Computed values

Compound & Symmetry & System & Functional & Remark & Result \\
\hline
monoclinic MgBrAt & C2/m & - & optPBE-vdW & doubtful & hole mass (harmonic mean over directions) 0.656 m_e \\
Ba2PbBr3I3 & P-62m & - & PBEsol & - & hole mass (harmonic mean over directions) 0.727 m_e; shear modulus (Hill average) 15.36 GPa; Young's modulus (Hill average) 39.81 GPa; elastic constant C11 52.84 GPa; elastic constant C12 22.51 GPa; elastic constant C13 25.19 GPa \\
monoclinic ZnCdHg$_{4}$Se$_{2}$Te$_{4}$ & C2 & - & r²SCAN & doubtful & hole mass (harmonic mean over directions) 1.243 m_e \\
orthorhombic ordered Ba$_{0.5}$Sr$_{0.5}$Se$_{0.75}$Te$_{0.25}$ & Pmmm & - & r²SCAN & - & hole mass (harmonic mean over directions) 0.477 m_e; shear modulus (Hill average) 23.79 GPa; Young's modulus (Hill average) 59.19 GPa; energy of mixing from Ba4Se3Te and Sr4Se3Te in the Pmmm structure 34.65 meV/atom; Poisson's ratio (Hill average) 0.244; longitudinal speed of sound in a polycrystal 3.861 km/s \\
Sb6SeTe8 & C2/m & sheet, 2 layers & rev-vdW-DF2 & - & hole mass (harmonic mean over directions) 0.265 m_e \\
Cd3SSeTe & Cc & - & r²SCAN & - & hole mass (harmonic mean over directions) 0.312 m_e \\
α-stannous selenide & Pnma & nanosheet, 3 layers thick & rev-vdW-DF2 & - & hole mass (harmonic mean over directions) 0.203 m_e \\
Hf4PtS10 & C2/m & - & vdW-DF-C09 & - & hole mass (harmonic mean over directions) 0.861 m_e \\
ZnHfO3 & Pnma & - & r²SCAN & - & hole mass (harmonic mean over directions) 0.970 m_e \\
GeI2 & P63mc & - & rev-vdW-DF2 & - & hole mass (harmonic mean over directions) 1.444 m_e \\
rhombohedral KBiSeTe & R3m & - & LDA & doubtful & hole mass (harmonic mean over directions) 1.657 m_e \\
cubic Ca$_{6}$HfSe$_{8}$ & Fm$\bar{3}$m & - & HSE06 & - & hole mass (harmonic mean over directions) 0.515 m_e \\
monoclinic CdAtCl & C2 & - & optPBE-vdW & doubtful & hole mass (harmonic mean over directions) 1.435 m_e \\
monoclinic RhTeBr & C2/m & nanosheet, 3 layers thick & LDA & - & hole mass (harmonic mean over directions) 2.434 m_e \\
monoclinic ordered Cs$_{0.5}$Rb$_{0.5}$CdP & C2/m & - & r²SCAN & - & hole mass (harmonic mean over directions) 0.133 m_e \\
rhombohedral zirconium(IV) selenide (ZrSe$_{2}$) & R$\bar{3}$m & nanosheet, 2 layers thick & vdW-DF-cx & - & hole mass (harmonic mean over directions) 0.173 m_e \\
monoclinic ordered GeMgSe$_{0.5}$STe$_{0.5}$ & Cm & - & r²SCAN & - & hole mass (harmonic mean over directions) 0.306 m_e; median energy of the optical transitions 3.489 eV; energy of mixing from Ge2Mg2S3Te and Ge2Mg2Se3Te in the Cm structure 6.608 meV/atom \\
orthorhombic FrZnI$_{3}$ & Cmc2$_{1}$ & - & r²SCAN & doubtful & hole mass (harmonic mean over directions) 0.912 m_e \\
tetragonal PbCl$_{2}$F & I4/mmm & - & HSE06 & - & hole mass (harmonic mean over directions) 0.485 m_e \\
orthorhombic Rb$_{2}$CuAgHfTe$_{4}$ & C222 & - & PBEsol & - & hole mass (harmonic mean over directions) 0.685 m_e; shear modulus (Hill average) 13.08 GPa; Young's modulus (Hill average) 33.06 GPa; highest zone-centre vibration of the computed cell 199.6 cm⁻¹; energy of mixing from Rb2Cu2HfTe4 and Rb2Ag2HfTe4 in the C222 structure -1.702 meV/atom; Poisson's ratio (Hill average) 0.264 \\
cubic ordered Sn$_{0.5}$Si$_{2.5}$N$_{4}$ & F$\bar{4}$3m & - & GLLB-SC & doubtful & hole mass (harmonic mean over directions) 1.024 m_e \\
rhombohedral Y$_{6}$LaSbO$_{12}$ & R$\bar{3}$ & - & PBEsol & - & hole mass (harmonic mean over directions) 1.808 m_e \\
monoclinic ordered InTe$_{0.75}$S$_{0.25}$ & Pm & - & r²SCAN & doubtful: it relaxed to a cell whose proportions differ from the given one's by over 8% & hole mass (harmonic mean over directions) 0.762 m_e; shear modulus (Hill average) 15.09 GPa; Young's modulus (Hill average) 36.46 GPa; highest zone-centre vibration of the computed cell 283.3 cm⁻¹; energy of mixing from InS and InTe in the Pnnm structure 5.987 meV/atom; Poisson's ratio (Hill average) 0.208 \\
monoclinic MgAg$_{2}$SiTe$_{2}$S$_{2}$ & C2 & - & r2SCAN+D4 & doubtful & hole mass (harmonic mean over directions) 1.099 m_e \\